Formula & Symmetry & System & Functional & Remark & Result \\
\hline
GaPt7Ca2Si3 & I-4m2 & Si-site Bi (5-fold site), 1 out of 6 & HISS & - & DOS near EF (about ±0.4 eV) 0.233 states/eV per atom \\
Zn2Cd5S6Se & R3m & neutral Cd-on-Zn antisite defect (next to 4 S), 42 atoms per supercell, pure elements as reference & optB88-vdW & doubtful: it includes the strain energy of another functional's geometry & E_f 0.2 eV \\
3C-silicon carbide & - & Si-site Pt, 1 out of 16 & WC & doubtful: it includes the strain energy of another functional's geometry & substitutional energy 4.9 eV \\
Mo5Ta3 & R3m & neutral Ta vacancy defect (next to 4 Mo and 4 Ta), 32-atom supercell, Ta-rich conditions & rVV10 & doubtful: it includes the strain energy of another functional's geometry & E_f 3.0 eV \\
LaC8 & P6/mmm & - & PBEsol & - & mean atomic volume 11 A^3/atom \\
Cu2LaMgSi2 & C2/m & Cu-site Pt, 1 out of 8 & SOGGA11 & - & DOS near EF (about ±0.4 eV) 0.380 states/eV per atom \\
InAu12Mg3 & P4/mmm & neutral Mg vacancy defect (site 2 of 2), 32 atoms per supercell, pure elements as reference & r2SCAN-L & doubtful: it includes the strain energy of another functional's geometry & E_f 1.4 eV \\
MnYLaKO5 & Imm2 & - & r2SCAN+rVV10 & - & DOS near EF (about ±0.4 eV) 0.172 states/eV per atom; spin polarization P close to the Fermi level 100 %; highest spin moment of any atom 3.482 μ_B \\
TiCu2 & Cmcm & - & PBEsol & - & formation energy per atom -0.1 eV per atom \\
(11-20)-oriented NiMnF6 surface & R-3 & 12.4 Å slab & r2SCAN+rVV10 & doubtful: it includes the strain energy of another functional's geometry & E_surf 1.3 J m-2 \\
InHS & P-1 & Sb substituting for S, 1 in 8 & TM & - & computed maximum gap around the Fermi energy 1.030 eV; computed gap between the highest occupied and lowest unoccupied levels 0.000 eV \\
beta-Cr2N & P-31m & (10-10) surface, 8.2 Å film & PBEsol+DMFT & - & largest persistent d-electron local moment in the paramagnet 0.465 μ_B; maximum short-time (τ = 0) d-shell moment 2.090 μ_B; mass enhancement m*/m 1.533 \\